Compound, System, Theory, Remark, Intrinsic coercive field from the path's steepest slope (forward) [MV/cm], Intrinsic coercive field from the path's steepest slope (backward) [MV/cm]
polar orthorhombic Hf0.5Zr0.5O2 with Ce substituting for 6.25% of the cations, "film orientation (001), biaxial strain +3%, one Hf15Zr15Ce2O64 SQS, switching path: uniform, via Pbcm, oxygen through the cation planes", r2SCAN meta-GGA, the same calculation in r2SCAN+rVV10 missed its lab check; real films switch at far lower fields, 15.9, 15.8
polar orthorhombic (Pca21) HfO2 with Ti on 12.5% of the cation sites, "(111) film at +2% biaxial strain, one quasi-random Hf28Ti4O64 cell, uniform polarization reversal with the polar and spacer layers swapping roles", r2SCAN meta-GGA, the same calculation in r2SCAN+rVV10 missed its lab check; real films switch at far lower fields, 6.7, 7.4